Computed values

compound & case & theory & remark & stable charge across the gap of amorphous In3GaZn2O8 [e] \\
\hline
Hf-site Si near the a-HfO₂/a-In₃GaZn₂O₈ interface & 6.2 Å into the amorphous HfO2 from interface 1, at a site bonded to 6 O & DFT (r2SCAN) & one site in one model; shallow levels aren't counted & 0.00 \\